According to r2SCAN, UPdBi intermetallic (#186) has a maximum on-site magnetic moment of 2.66 μB, a saturation magnetisation μ_0M_s of 0.00 T, a Fermi-level spin polarization magnitude of 0.0 % and an energy of the lowest non-ferromagnetic order relative to the ferromagnetic state of -8 meV per magnetic atom.
At the r2SCAN level, MnNi2Cu intermetallic (#123) shows a maximum on-site magnetic moment of 3.64 μB, a saturation magnetisation μ_0M_s of 1.22 T, a Fermi-level spin polarization magnitude of 53 % and an energy of the lowest non-ferromagnetic order relative to the ferromagnetic state of 50 meV per magnetic atom.
According to r2SCAN, GdTcB4 (gadolinium technetium boride) (#65) has a maximum on-site magnetic moment of 6.95 μB, a saturation magnetisation μ_0M_s of 0.00 T, a Fermi-level spin polarization magnitude of 0.0 % and an energy of the lowest non-ferromagnetic order relative to the ferromagnetic state of -6 meV per magnetic atom.
At the r²SCAN+U level, V3Tc2F15 (vanadium technetium fluoride) (#1) shows a maximum on-site magnetic moment of 2.07 μB, a saturation magnetisation μ_0M_s of 0.08 T and a Fermi-level spin polarization magnitude of 100 %.
According to r2SCAN, Sr2MnSiF2 (#194) has a maximum on-site magnetic moment of 3.93 μB, a saturation magnetisation μ_0M_s of 0.00 T and an energy of the lowest non-ferromagnetic order relative to the ferromagnetic state of -97 meV per magnetic atom.
According to r2SCAN, Tl3Fe3O3(BO3)2 (#150) (remark: the magnetic order is undecided) has a maximum on-site magnetic moment of 3.69 μB, a saturation magnetisation μ_0M_s of 0.00 T and an energy of the lowest non-ferromagnetic order relative to the ferromagnetic state of -244 meV per magnetic atom.
At the r²SCAN+rVV10 level, nickel phosphorus triselenide (NiPSe3) (#12) shows a maximum on-site magnetic moment of 1.32 μB, a saturation magnetisation μ_0M_s of 0.00 T and an energy of the lowest non-ferromagnetic order relative to the ferromagnetic state of -63 meV per magnetic atom.
According to PBE, MnHfTiO5 (Cmc21) has a maximum on-site magnetic moment of 3.90 μB, a saturation magnetisation μ_0M_s of 0.00 T and an energy of the lowest non-ferromagnetic order relative to the ferromagnetic state of -30.3 meV per magnetic atom.